First-principles data

DFT (r2SCAN) predicts that the (100) face of MnVO3-II (terminated by 2 O, with MnO beneath) has a displacement of surface oxygen atoms away from the middle of the slab of -0.04 Å.
DFT (r2SCAN) predicts that the (101) face of Sr2IrIn8 (space group P4/mmm) (terminated by half a plane of In, with In and Sr beneath) has a displacement of surface indium atoms away from the middle of the slab of -1.59 Å.
DFT (r2SCAN) gives the (0001) face of thorium(IV) nitride (space group R-3m) (N-terminated, with Th beneath) a displacement of surface nitrogen atoms away from the middle of the slab of -0.09 Å.
DFT (r2SCAN) gives the (001) face of CaAgF3 (space group Pnma) (terminated by 2 F, with F beneath) a displacement of surface fluorine atoms away from the middle of the slab of -0.40 Å.
r2SCAN+U predicts that the (10-11) face of La3MnGa5O14 (space group P321) (terminated by half a plane of Ga, with 2 O beneath) has a displacement of surface gallium atoms away from the middle of the slab of -0.17 Å.
r2SCAN+U+rVV10 gives the (001) face of C4H20MnN4O18V6 (space group P-1) (terminated by O (out of V2OH), with V, half a plane of O, O, OH, OH2, CH, V2H (out of V2OH) and CNH beneath) a displacement of surface oxygen atoms away from the middle of the slab of -0.09 Å.
DFT (r2SCAN) gives the (100) surface of NdNiAl4 (space group Cmcm) (ending in NdNiAl4 over NdNiAl4) a displacement of surface nickel atoms away from the middle of the slab of -0.10 Å and a displacement of surface neodymium atoms away from the middle of the slab of 0.12 Å.
r2SCAN+rVV10 predicts that the (131) face of Ba5CaTe6 (space group C2/m) (Te-terminated, with Ba5CaTe4 beneath) has a displacement of surface tellurium atoms away from the middle of the slab of -0.06 Å.
DFT (r2SCAN) gives the (100) face of Ca3Zn8 (space group Immm) (Ca3Zn8-terminated, with Ca3Zn8 beneath) a displacement of surface calcium atoms away from the middle of the slab of -0.06 Å.
r2SCAN+U predicts that the (11-22) face of SrCoRuO6 (space group P312) (terminated by half a plane of O, with O, half a plane of O and SrCoRu beneath) has a displacement of surface oxygen atoms away from the middle of the slab of 0.27 Å.
r2SCAN+rVV10 gives the (10-13) face of AlSiSe3 (space group P-31m) (Se-terminated, with Se, half a plane of Si, Se, Al, Se and Se beneath) a displacement of surface selenium atoms away from the middle of the slab of -0.08 Å.
DFT (r2SCAN) predicts that the (10-10) face of La3MnFeS7 (space group P63) (terminated by half a plane of Mn, with S beneath) has a displacement of surface manganese atoms away from the middle of the slab of -0.43 Å.
DFT (r2SCAN) predicts that the (010) face of Cu2ZnSiTe3S (space group Cm) (Te-terminated, with Cu beneath) has a displacement of surface tellurium atoms away from the middle of the slab of 0.18 Å.
r2SCAN+U predicts that the (201) face of Zr2MoO6 (space group P-1) (Zr2MoO6-terminated, with Zr2MoO6 beneath) has a displacement of surface zirconium atoms away from the middle of the slab of -0.10 Å and a displacement of surface molybdenum atoms away from the middle of the slab of -0.31 Å.
DFT (r2SCAN) gives the (010) surface of CaZn2(PO4)2 (space group P-1) (ending in O over Zn) a displacement of surface oxygen atoms away from the middle of the slab of -0.11 Å.
DFT (r2SCAN) predicts that the (100) surface of La6N3SeS2 (space group C2/m) (ending in La over NS) has a displacement of surface lanthanum atoms away from the middle of the slab of -0.12 Å.
DFT (r2SCAN) predicts that the (001) face of Ba3Zn4Si2 (space group C2/m) (Zn-terminated, with Ba beneath) has a displacement of surface zinc atoms away from the middle of the slab of -0.32 Å.
DFT (r2SCAN) predicts that the (001) face of hafnium selenite (space group P21/c) (terminated by Se (out of SeO), with O, O (out of SeO) and O beneath) has a displacement of surface selenium atoms away from the middle of the slab of -0.23 Å.
DFT (r2SCAN) gives the (010) face of Sc5GeSe5 (space group C2/m) (Sc5GeSe5-terminated, with Sc5GeSe5 beneath) a displacement of surface scandium atoms away from the middle of the slab of -0.16 Å and a displacement of surface germanium atoms away from the middle of the slab of 0.09 Å.
DFT (r2SCAN) gives the (101) face of BaFe2P2 (space group I4/mmm) (P-terminated, with Fe beneath) a displacement of surface phosphorus atoms away from the middle of the slab of -0.03 Å.
DFT (r2SCAN) gives the (0001) surface of CaMn2P2 (space group P-3m1) (ending in half a plane of Ca over P) (remark: The ionisation energy lies outside the usual range, so it may be wrong) a displacement of surface calcium atoms away from the middle of the slab of -0.42 Å.
DFT (r2SCAN) gives the (110) surface of Na3VOS3 (space group Cmc21) (ending in NaS over Na) a displacement of surface sodium atoms away from the middle of the slab of -0.12 Å and a displacement of surface sulfur atoms away from the middle of the slab of 0.09 Å.
DFT (r2SCAN) predicts that the (101) face of Sc7C5 (space group C2/m) (Sc-terminated, with Sc and Sc beneath) has a displacement of surface scandium atoms away from the middle of the slab of -0.23 Å.
DFT (r2SCAN) gives the (20-1) face of Ca2Fe2Si2C (space group C2/m) (Si-terminated, with Fe beneath) a displacement of surface silicon atoms away from the middle of the slab of 0.05 Å.
DFT (r2SCAN) predicts that the (011) surface of Ca5MoN5 (space group Pbcm) (ending in Ca over Ca, CaN, N, CaMo, N, N and Ca2N) has a displacement of surface calcium atoms away from the middle of the slab of -0.08 Å.
DFT (r2SCAN) gives the (20-1) face of monoclinic GaAlO3 (terminated by half a plane of Al, with 2 O beneath) a displacement of surface aluminum atoms away from the middle of the slab of -1.21 Å.
DFT (r2SCAN) predicts that the (100) surface of Sr2Fe3O3Se2 (space group Pbam) (ending in O over Fe and SrSe) has a displacement of surface oxygen atoms away from the middle of the slab of -0.39 Å.
DFT (r2SCAN) gives the (100) face of CaNb2O3(PO4)2 (space group C2/c) (terminated by half a plane of CaO, with O beneath) a displacement of surface calcium atoms away from the middle of the slab of -0.51 Å and a displacement of surface oxygen atoms away from the middle of the slab of -0.15 Å.
DFT (r2SCAN) gives the (0001) face of barium zirconium borate (space group R-3c) (terminated by half a plane of Ba, with BO3 beneath) a displacement of surface barium atoms away from the middle of the slab of -0.68 Å.
r2SCAN+rVV10 gives the (110) surface of Sr2Ca2SbAsO (space group I4mm) (ending in half a plane of Ca over Sr2SbAsO) a displacement of surface calcium atoms away from the middle of the slab of -0.36 Å.
DFT (r2SCAN) predicts that the (110) surface of Sc2SiS (space group Cmcm) (ending in Sc over S, Sc and Si) has a displacement of surface scandium atoms away from the middle of the slab of -0.11 Å.
r2SCAN+rVV10 predicts that the (001) face of CdIn2SnAs4 (space group I-42m) (terminated by half a plane of In, with 2 As beneath) has a displacement of surface indium atoms away from the middle of the slab of -1.23 Å.